Simulation summary

When interstitial H near the interface of monoclinic ZrO2(001) on amorphous SiO2 (4.7 Å into the monoclinic ZrO2 from interface 1, bonded to 1 O at charge +1, bonded to 3 Zr at charge -1) is calculated with TASK (remark: one site in one model; the same calculation in HSE06 missed its lab check), the Fermi level above the monoclinic ZrO$_2$ VBM at which charge states +1 and -1 have equal formation energy is 3.51 eV.